Computed values

Within DFT-HSE06, an isolated sheet of Hf$_2$ZrSnSe$_8$ (remark: doubtful: it includes the strain energy of another functional's geometry) is found to have an enthalpy of mixing from the two-dimensional end members HfZrSe$_4$ and HfSnSe$_4$ of the same structure type of 16.07 meV per atom.